We ran harmonic transition-state theory on RPBE//rev-vdW-DF2 on the reaction MoBr4* → MoBr3* + Br* on Mo(110) precovered with 8.0 N per nm² (1.12 nm² cell) (remark: the layer rearranges into a higher form than its reference, and a lower one may exist; an adsorbed state may be short-lived; it may split as it lands; the saddle has no imaginary mode on a rigid slab) and found that its log10(k<sub>1</sub>/s⁻¹), forward step, T = 200 °C is 8.1, its log10(k<sub>1</sub>/s⁻¹), forward step, T = 300 °C is 8.9 and its log10(k<sub>1</sub>/s⁻¹), forward step, T = 400 °C is 9.5.
We ran DFT (r2SCAN) on the Σ5 (001) twist grain boundary in bcc Fe (remark: r2SCAN probably overstates its magnetism) and found that its largest interstitial void radius, measured to the nearest nucleus is 1.84 Å.
When the gas-phase reaction Bi(OiPr)3 + H2O → Bi(OH)(OiPr)2 + iPrOH is calculated with ωB97M(2)//PBE0-D3(BJ) (remark: not checked against measurements), the molar enthalpy of reaction, Δ_rH_m, at 298 K is 7.4 kJ/mol.
When a Ga atom (bonded to 4 O; 3.41 Å from the defect) at interstitial H (charge -1; as a hydroxyl; nearest metals Zn at 2.4 Å, Ga at 2.5 Å, Zn at 2.6 Å, Ga at 2.7 Å and Zn at 2.7 Å) in a-InGaZnO (In:Ga:Zn = 1:2:1) is calculated with LAK on r2SCAN geometries (remark: such values missed their lab check; a learned potential made the glass; it may ionize in a larger cell; metals trap two of the electrons, and in HSE06 such forms are almost never as stable as charge +1), the ⁷¹Ga quadrupolar coupling constant C_Q is 21.7 MHz.
When the first-order saddle point for formation of Nb(CH<sub>3</sub>)<sub>3</sub>Cl and HCl from Nb(CH<sub>3</sub>)<sub>3</sub>Cl<sub>2</sub> and atomic H via gas-phase abstraction (doublet PES) is calculated with ωB97X-D3(BJ), the breaking Nb–Cl bond length is 2.36 Å, the Mayer bond order of the scissile niobium–chlorine bond is 0.98, the H···Cl separation in the nascent bond is 1.74 Å and the forming-bond H-Cl Mayer BO is 0.30.
We ran r2SCAN+rVV10 on single Cd adatom on a free-standing pristine 1H-WSe<sub>2</sub> monolayer (remark: not checked against measurements) and found that its barrier to cross the sheet from its landing position is 5.91 eV.
We ran HSE06 ΔSCF on r2SCAN geometries on the hydrogen-nitrogen pair (H<sub>i</sub>–N<sub>O</sub>) in cubic Y<sub>2</sub>O<sub>3</sub> [Ia-3] (charge 0, atom: Y with 5 O at 2.26 to 2.30 Å, 1 N at 2.31 Å and 1 H at 2.35 Å, 2.3 Å from the defect) (remark: such values missed their lab check, which had only other elements) and found that its ΔE<sub>B</sub>(Y 3d) relative to the same site in the perfect lattice is -0.28 eV and its Y 3d core-level binding energy shift relative to the average over Y sites in the perfect crystal is -0.30 eV.
We ran r2SCAN + a Boltzmann size-effect model on tetragonal SrCu<sub>2</sub>Si<sub>2</sub> [I4/mmm] ((111) single crystal, transport along [1-10], fully diffuse surface scattering (p = 0)) (remark: not checked against measurements; its bulk resistivity comes from a calculation that missed its lab check) and found that its 295 K resistivity of a square nanowire, 5 nm × 5 nm cross-section is 36.0 uOhm cm, its 295 K resistivity of a square nanowire, 10 nm × 10 nm cross-section is 23.8 uOhm cm and its 295 K resistivity of a square nanowire, 20 nm × 20 nm cross-section is 17.6 uOhm cm.
When the nitrogen interstitial (N<sub>i</sub>) in baddeleyite-type HfO<sub>2</sub> (spin magnetic moments of 0 and 1 μB in charge states -1 and -2, respectively) is calculated with DFT (r2SCAN) (remark: one charge is never the lowest (negative U); one vibration describes it poorly; from an extrapolated curve; such values missed their lab check), the Huang–Rhys S of the final charge state -2 after a vertical transition at the geometry of charge state -1 is 100.
We ran CCSD(T)//ωB97X-D3(BJ) on the gas-phase ion-pair formation e⁻ + pyrrole → C4H4N⁺ (SMILES C1=C[N]C=C1) + H⁻ + e⁻ (remark: not checked against measurements; a ground state's spin is unsure) and found that its thermodynamic threshold energy at 0 K is 12.37 eV.
When gaseous PbMe4 is calculated with PBE0-D3(BJ), the dipole moment is 0.00 D, the E<sub>HOMO</sub> is -7.32 eV, the theoretical ε<sub>LUMO</sub> − ε<sub>HOMO</sub> is 6.85 eV, the E<sub>ZPVE</sub> is 374.9 kJ/mol, the absolute entropy at 298 K (standard state) is 417 J/(mol K) and the strongest infrared absorption peak, harmonic wavenumber is 774 cm-1.
When Au single atom + V_S(top) + V_S(bottom), nearest pair, in free-standing 1T-HfS<sub>2</sub> monolayer (as adsorbed, periodic sheet model with 46 atoms) is calculated with HSE06+rVV10 on r2SCAN+rVV10 geometries, the HOMO energy referenced to vacuum at the atom-bearing face is -5.00 eV and the LUMO energy relative to the vacuum level on the atom's side is -4.70 eV.
We ran PBEsol on HSE06 geometries on a vacancy of Si next to interstitial O in β-Si3N4 [P63/m] (charge -3, spin 1/2, about Cs symmetry, nucleus: Si with 4 N at 1.72 to 1.74 Å, 4.1 Å from the atom with the most spin, mean of 2 alike) (remark: the isotropic part lacks core polarization) and found that its A<sub>iso</sub>(²⁹Si) is -2.26 MHz and its anisotropic ²⁹Si hyperfine constant b (A∥ = a + 2b) is -0.42 MHz.
When the carbon-depositing step CH<sub>2</sub>C* → CH<sub>2</sub>* + C* on the (0001) face of cobalt is calculated with harmonic transition-state theory on rev-vdW-DF2 (remark: this method missed its lab check on barriers), the log10(k<sub>1</sub>/s⁻¹), forward step, T = 200 °C is -1.7, the log10(k<sub>1</sub>/s⁻¹), forward step, T = 300 °C is 0.9, the log10(k<sub>1</sub>/s⁻¹), forward step, T = 400 °C is 2.7 and the log10 of the reverse reaction rate per site in s⁻¹ at unit coverages and 300 °C is 5.9.
We ran rev-vdW-DF2 on the decomposition of surface-bound CHCHO to surface-bound C<sub>2</sub>H<sub>2</sub> and oxygen adatom on Ir(111) and found that its length of the breaking C-O bond in the transition state is 2.04 Å, its imaginary frequency of the transition state (magnitude, rigid slab) is 361 cm-1, its net Bader charge of the adsorbate at the transition state is -0.81 e and its E<sub>ZPE</sub>(TS) − E<sub>ZPE</sub>(IS) is -0.09 eV.
When an In atom (bonded to 3 C, and to O of the surface) of intact adsorbed InEt3 on hydroxylated α-Al<sub>2</sub>O<sub>3</sub>(0001) slab carrying 15.3 bridging OH groups per square nanometer of surface (coverage 0.73 × 10¹⁴ cm⁻²) is calculated with r2SCAN on r2SCAN+rVV10 geometries, the ground-state partial charge on In from Bader analysis is 1.24 e, the Bader atomic charge q(In) in the core-hole final state, hole charge counted is 1.58 e and the increase in the adsorbate's Bader electron population with the core hole (an overestimate of the charge transfer) is 0.13.
We ran optB88-vdW//r2SCAN+rVV10 on tricarbonyl(trimethylenemethane)ruthenium adsorbed on a full inhibitor layer of ethanol (bound by EtOH → C2H5O* + ½ H2; 5.7 per nm²) on pristine Ru(0001) (cell footprint 1.57 nm²) (remark: not checked against measurements; it binds more strongly between the inhibitors) and found that its molecular E<sub>ads</sub>, negative for exothermic adsorption is -0.57 eV.
When gaseous CuCl(PF3) (name: chloro(trifluorophosphine)copper) is calculated with binary-encounter-Bethe (BEB) theory on Hartree-Fock orbitals with an ωB97M-V threshold (remark: not checked against measurements; Hartree-Fock's electronic state may differ from DFT's), the Maxwellian electron-impact ionization rate coefficient at T<sub>e</sub> = 2 eV is 2.5e-16 m³/s, the Maxwellian electron-impact ionization rate coefficient at T<sub>e</sub> = 3 eV is 1.9e-15 m³/s, the Maxwellian electron-impact ionization rate coefficient at T<sub>e</sub> = 5 eV is 1.2e-14 m³/s and the Maxwellian electron-impact ionization rate coefficient at T<sub>e</sub> = 10 eV is 6.3e-14 m³/s.
When Cl on C's site next to a vacancy of Si in 4H-SiC [P63mc] (4H polytype, charge -1, on the Si site with 4 C at 1.88 to 1.89 Å and the C site with 4 Si at 1.88 to 1.90 Å, atom: Cl with 3 Si at 2.26 to 2.30 Å, part of the defect) is calculated with r2SCAN ΔSCF (remark: such values missed their lab check, which had only other elements), the Cl 2p BE shift referenced to the chlorine-on-carbon defect with charge +3 is -2.23 eV, the initial-state Cl 2p binding-energy shift with respect to the Cl_C defect with charge +3 is -2.16 eV and the final-state relaxation contribution to the Cl 2p BE shift (reference: Cl on the C sublattice at charge +3) is -0.07 eV.
We ran scalar-relativistic r2SCAN on a single gas-phase pair of neutral Li and Ca atoms (most stable electronic state found) and found that its energy gap between the two lowest electronic configurations found at 1.6 Å is 0.07 eV, its energy gap between the two lowest electronic configurations found at 1.8 Å is 0.12 eV, its energy gap between the two lowest electronic configurations found at 2 Å is 0.37 eV, its energy gap between the two lowest electronic configurations found at 2.2 Å is 0.59 eV, its energy gap between the two lowest electronic configurations found at 2.4 Å is 0.23 eV and its energy gap between the two lowest electronic configurations found at 2.6 Å is 0.04 eV.
When a free-standing (111) slab of monoclinic (P21/c) Hf<sub>0.5</sub>Zr<sub>0.5</sub>O<sub>2</sub> with 5 cation layers (alternately stacked Hf and Zr planes, NH replacing O at a coverage of 2 per 49 Å² cell on each face) is calculated with PBEsol on r2SCAN+rVV10 geometries (remark: not checked against measurements), the E<sub>surf</sub> (mean of both faces, relative to the crystal and free NH3 and H2O at 0 K) is 1.91 J/m², the formation energy relative to bulk monoclinic P21/c and gas-phase NH<sub>3</sub> and H<sub>2</sub>O at 0 K is 582.4 meV per cation and the energy of reaction of the bare film with NH<sub>3</sub> to release H<sub>2</sub>O, per O replaced by NH (exothermic if negative) is 0.864 eV.
We ran ωB97X-D3(BJ) on gaseous GeMe3(O2CH) (name: (formato)trimethylgermane) and found that its r(Ge-C) (center to ligand) is 1.936 Å, its shortest central atom–ligand distance d(Ge–O) is 1.857 Å, its longest center-to-ligand Ge–O distance is 2.946 Å, its minimum C-Ge-C angle is 113 degrees, its maximum bond angle θ(C-Ge-C) is 115 degrees and its C-Ge-O bond angle (min.) is 82 degrees.
When an In atom (bonded to 5 O at 2.04 to 2.33 Å) in a-InGaZnO (In:Ga:Zn = 2:1:1) (undefected host, quenched structure no. 4) is calculated with HSE06 on r2SCAN geometries (remark: such values missed their lab check, which had only other elements; a learned potential made the glass), the C_Q(¹¹⁵In) is 211 MHz.
When the elementary step HCl* + O* → OH* + Cl* on RuAl(100) with Al termination is calculated with harmonic transition-state theory on rev-vdW-DF2 (remark: this method missed its lab check on barriers), the log10 of the forward reaction rate per site in s⁻¹ at unit coverages and 200 °C is 11.8, the log10 of the forward reaction rate per site in s⁻¹ at unit coverages and 300 °C is 12.0, the log10 of the forward reaction rate per site in s⁻¹ at unit coverages and 400 °C is 12.2 and the log10 of the reverse reaction rate per site in s⁻¹ at unit coverages and 300 °C is -2.8.
When the reaction MoF<sub>4</sub>(NH<sub>2</sub>)(g) + e⁻ → MoF<sub>3</sub>(NH<sub>2</sub>)⁻(g) + F(g) is calculated with B2GP-PLYP-D3(BJ)//ωB97X-D3(BJ) (remark: not checked against measurements), the thermodynamic threshold energy at 0 K is 3.09 eV.
When bis(ethylcyclopentadienyl)ruthenium adsorbed on a full inhibitor layer of butylphosphonic acid (bound by BuPO3H2 + OH* → PC4H10O3* + H2O; 4.7 per nm²), less one molecule per cell, on a-Ta<sub>2</sub>O<sub>5</sub> with an OH site density of 4.7 sites/nm² (cell footprint 1.27 nm²) is calculated with ωB97M-V//r2SCAN+rVV10 (remark: not checked against measurements; one patch of a glass that a learned potential made; the reference layer relaxed to a lower form; the slab has a lower form), the molecular E<sub>ads</sub>, negative for exothermic adsorption is -0.88 eV.
When NH<sub>3</sub>(ads) → NH<sub>2</sub>(ads) + H(ads) on tetragonal MoSi<sub>2</sub>(110) (Mo/Si termination) is calculated with rev-vdW-DF2, the length of the breaking N-H bond in the transition state is 1.62 Å, the imaginary frequency of the transition state (magnitude, rigid slab) is 1036 cm-1, the net Bader charge of the adsorbate at the transition state is -0.53 e and the E<sub>ZPE</sub>(TS) − E<sub>ZPE</sub>(IS) is -0.24 eV.
We ran DFT (r2SCAN) on a Ga atom (with a share of the trapped electrons; neighbours O at 1.87, 1.92 and 1.93 Å; nearest metal Zn at 2.34 Å; 3.14 Å from the defect) at interstitial H (charge -1; as a hydroxyl; nearest metals In at 2.5 Å, Ga at 2.6 Å, In at 2.8 Å, In at 2.8 Å and Zn at 2.9 Å) in low-density a-InGaZnO<sub>4</sub> model with ρ = 5.53 g·cm⁻³ (remark: such values missed their lab check; a learned potential made the glass; it may ionize in a larger cell; metals trap two of the electrons, and in HSE06 such forms are almost never as stable as charge +1) and found that its ⁷¹Ga quadrupolar coupling constant C_Q is 25.8 MHz and its asymmetry parameter η of the electric field gradient tensor is 0.63.
When the manganese interstitial (Mn<sub>i</sub>) in Si (spin magnetic moments of 5 and 4 μB in charge states +2 and +1, respectively) is calculated with HISS (remark: the carrier changes its orbital on the way; from an extrapolated curve; such barriers missed their lab check, and real ones can be far lower), the height of the crossing point above the initial-state minimum in the configuration coordinate diagram, electron capture at q = +2 is 1.29 eV.
When the reaction O-H* + MoO2Cl2 → O-MoO2Cl* + HCl at a full inhibitor layer of 1,2,4-triazole (bound by triazole + OH* → C2H2N3* + H2O; 3.4 per nm²) on a-SiO<sub>2</sub> with an OH site density of 4.1 sites/nm² (cell footprint 1.45 nm²) is calculated with rev-vdW-DF2//r2SCAN+rVV10 (remark: not checked against measurements; one patch of a glass that a learned potential made; the slab has a lower form), the apparent barrier (transition state vs. separated reactants) is 1.55 eV, the activation energy from the adsorbed state is 2.51 eV, the reaction energy with the products still adsorbed, referenced to the separated reactants is 1.24 eV and the net reaction energy with reactants and products at infinite separation is 0.89 eV.
When the gas-phase reaction SiCl(CH3)3 + SiH(NH2)3 → SiH(CH3)3 + SiCl(NH2)3 (second reactant: a molecular model of a hydride on nitride; surface modeled: silicon nitride) is calculated with PW6B95-D3(BJ)//ωB97X-D3(BJ) (remark: not checked against measurements), the H(products) − H(reactants) at 298 K is -1.7 kJ/mol.
We ran LDA on r2SCAN+rVV10 geometries on a T-phase (P42/nmc) HfO<sub>2</sub> (101) film with 6 layers of metal ions and vacuum on both sides (Miller indices based on a 3.6 × 3.6 × 5.2 Å unit cell, unpassivated, 1 Be_Hf + 1 V_O per 45 Å² cell, Be in the surface cation layer) (remark: the same calculation in r2SCAN+rVV10 missed its lab check; the doped film is only metastable; the doped film is only metastable with the dopants in the middle) and found that its segregation energy from the film's middle (negative if favorable) is -1.968 eV per Be.